DFT results

Formula & Symmetry & System & Functional & Computed band gap [eV] \\
\hline
RuIn$_3$ & - & (100) slab, about 10 Å thick & DFT-PBEsol & 0.00 \\
Pt$_3$Sn$_4$ & C2/m, no. 12 & (001) facet, 5.4 Å film & DFT-r2SCAN & 0.00 \\